{"formula": "rock salt SrSe", "sg": "Fm-3m, No. 225", "xc": "optB88-vdW", "theoretical min. direct gap [eV]": 3.108, "experiment": "smallest direct gap 4.47 eV (NaCl type, single crystal, 2 K, direct gap at X point)"}
{"formula": "AgCu2PS4", "sg": "Pmn21, No. 31", "case": "ε_biax = +0.8% in the (001) plane", "xc": "GGA-PBEsol", "remark": "doubtful", "direction-averaged optical dielectric constant": 9.371, "n_avg (long-wavelength limit, mean over directions)": 3.061}
{"formula": "hexagonal ZrO", "case": "under +5.4% shear between [0001] and [1-100]", "xc": "GGA-PBEsol", "remark": "without LO-TO splitting", "highest phonon wavenumber at q = 0 (without LO–TO splitting) [1/cm]": 550}
{"formula": "CoGaSn", "sg": "F-43m", "xc": "LDA", "mean density of states in a window of roughly ±0.2 eV centred on EF [states/eV per atom]": 0.638, "mean Fermi velocity ⟨vF⟩ [10⁵ m/s]": 6.249, "arithmetic mean of the Voigt and Reuss shear moduli [GPa]": 48.87, "Hill Young's modulus EH [GPa]": 130.6, "C11 [GPa]": 199.3, "C12 [GPa]": 100.2}
{"formula": "BaMgS2O8", "sg": "P-3m1, No. 164", "xc": "HSE06", "theoretical electronic band gap [eV]": 7.66}
{"formula": "cubic CaZrF6", "sg": "Fm-3m", "xc": "GLLB-SC", "theoretical electronic band gap [eV]": 11.83}
{"formula": "CaIr2SiGe", "sg": "I4mm", "case": "+2% biaxial strain in the (100) plane, other dimensions held", "xc": "HSE06", "mean density of states in a window of roughly ±0.2 eV centred on EF [states/eV per atom]": 0.208, "energy difference ΔE with respect to the unstrained lattice [meV per atom]": 13.15, "mean biaxial stress (tension positive) [GPa]": 5.814}
{"formula": "MgBiAsO4", "sg": "Cm, No. 8", "xc": "GGA-PBEsol", "formation energy from the elements [eV per atom]": -1.60}